First-principles data

[HSE06 hybrid DFT] Mg₃O₄Sr (space group I4̄2m): formation energy = -2.58 eV per atom
[r²SCAN+rVV10] BaBiLiTe (space group I4/mmm): formation energy = -1.29 eV per atom